Computed values

Formula & Space group & Case & Method & Remark & A$_{iso}$(¹³C) [MHz] & ¹³C anisotropic hyperfine parameter b (A∥ = a + 2b) [MHz] & ∫(ρ↑ − ρ↓) dV over the atom's Voronoi cell [electrons] \\
\hline
4H-SiC & P63mc & interstitial Ir, 4H polytype, charge +2, spin 1/2, about Cs symmetry, nucleus: C with 4 Si at 1.87 to 1.98 Å and 1 Ir at 2.36 Å, 2.36 Å from the atom with the most spin & DD-PBE0 on HSE06 geometries & this charge is never the stable one; sensitive to the k-mesh & 43.4 & 10.2 & 0.111 \\